Simulation summary

## CaTbMg2 (space group Fm-3m, #225)
DFT (PBE) results
remark: 4f moments left out
net magnetization: 0.00 μB per atom

## TlSc2F7 (space group Cmmm)
HSE06 hybrid DFT results
calculated smallest direct gap: 6.44 eV